Calculated properties

Calculations on spinel ZnAl2S4 with GLLB-SC yield an average electron effective mass of 0.28 m_e. With WC, we obtain for rhombohedral yttrium scandium indium nitride (YSc2In2N5) [R3m] (biaxially strained by +1.5% in the (0001) plane) an average electron effective mass of 0.56 m_e. With PBE+D3(BJ), we obtain for InGa3TeSe3 [P3m1] (+1.2% shear strain between [1-100] and [11-20]) (remark: doubtful: the gap is so narrow that the bands may be inverted) an average electron effective mass of 0.07 m_e. With GGA-PBE, we obtain for monoclinic Al1 Ga1 In1 O6 Sc1 [Cm] (biaxially strained by +0.75% in the (001) plane) an average electron effective mass of 0.33 m_e. Calculations on monoclinic O5 Pb1 Te2 [P2_1/c] with PBE+rVV10L (remark: doubtful) yield an average electron effective mass of 0.87 m_e. With r²SCAN, we obtain for monoclinic ordered GeS0.2Te0.8 [Cm] (biaxially strained by +1.2% in the (001) plane) an average electron effective mass of 0.24 m_e. Calculations on orthorhombic cesium gold copper bromide (CsAuCuBr3) [Ama2] with GGA-PBE yield an average electron effective mass of 0.68 m_e. With r²SCAN, we obtain for AlF3 [Pm-3m] (+2% biaxial strain in the (001) plane) an average electron effective mass of 0.56 m_e. With mBJ, we obtain for orthorhombic zirconium hafnium oxide (ZrHf2O6) [C222] an average electron effective mass of 1.30 m_e. Calculations on monoclinic Ge1 N4 Si2 [P2_1/m] (uniaxial [010] strain of +2%) with GFN1-xTB (tight binding) yield an average electron effective mass of 0.98 m_e. Calculations on rhombohedral magnesium zinc oxide (MgZn5O6) [R3] with optB88-vdW yield an average electron effective mass of 0.20 m_e. Calculations on monoclinic ordered Mg0.375Zn0.625O [Pm] (+1.5% shear, axes [001] and [010]) with PBEsol+D3 (remark: doubtful: the differences between the cells may be largely numerical noise or rounding) yield an average electron effective mass of 0.24 m_e. Calculations on monoclinic yttrium gallium aluminum nitride (YGa2AlN4) [Pm] with LDA yield an average electron effective mass of 0.23 m_e. Calculations on CdZn4Te5 [I-4m2] with r²SCAN yield an average electron effective mass of 0.10 m_e. Calculations on orthorhombic ordered Mg0.5Zn0.5Se [Pmn2_1] with WC yield an average electron effective mass of 0.14 m_e. Calculations on rhombohedral KNbO3 with GGA-PBEsol yield an average electron effective mass of 0.67 m_e. Calculations on cubic Au4 Br1 N1 [P-43m] with GGA-PBEsol yield an average electron effective mass of 0.48 m_e. With PBE+D3, we obtain for trigonal copper indium gallium oxide (Cu2InGaO4) [P-3m1] an average electron effective mass of 0.45 m_e. Calculations on CdMgPF [P-6m2] with LDA yield an average electron effective mass of 0.21 m_e. With r²SCAN, we obtain for rutile-type CaBr2 [P4_2/mnm] (pressure: 2 GPa) an average electron effective mass of 0.75 m_e. Calculations on GeSi9 [I-4m2] with PW91 yield an average electron effective mass of 0.27 m_e. With GGA-PBE, we obtain for NiSnNb2O8 [C2/m] (-1% biaxial strain in the (001) plane) (remark: doubtful) an average electron effective mass of 5.49 m_e. With GGA-PBEsol, we obtain for orthorhombic F4 K2 O1 Te1 [Cmcm] an average electron effective mass of 1.46 m_e. Calculations on a nanosheet of As1 I3 with GGA-PBEsol yield an average electron effective mass of 0.45 m_e. With GGA-PBEsol, we obtain for monoclinic C2 Hf1 Si1 [Cm] (remark: doubtful: the gap is so narrow that the bands may be inverted) an average electron effective mass of 0.29 m_e. With GGA-PBEsol, we obtain for orthorhombic Ag2 Ge1 Pb1 Te4 [Ama2] (remark: doubtful: the gap is so narrow that the bands may be inverted) an average electron effective mass of 0.28 m_e. With LDA, we obtain for GaAl4Sb5 [R3m] (+0.75% biaxial strain in the (0001) plane) an average electron effective mass of 0.07 m_e. Calculations on CsAu3O2 [P-3m1] (-2.25% biaxial strain in the (10-10) plane) with PBE+D3 (remark: doubtful) yield an average electron effective mass of 1.79 m_e. With r²SCAN+D3(BJ), we obtain for PI3 [R-3] an average electron effective mass of 0.79 m_e. Calculations on tetragonal O8 Si1 Ti1 Zr2 [P-4m2] with r²SCAN yield an average electron effective mass of 0.46 m_e. Calculations on a nanosheet of ordered VS0.5Se1.5 (fixed W2SSe3 cell) with r²SCAN (remark: doubtful) yield an average electron effective mass of 0.66 m_e. Calculations on monoclinic Cd1 Mg2 S3 Se1 Zn1 [Cm] with GLLB-SC yield an average electron effective mass of 0.23 m_e.